[r²SCAN+rVV10] triclinic C₁₆H₁₁Cl₇CoN₃ (P-1): volume = 12.4 Å³ per atom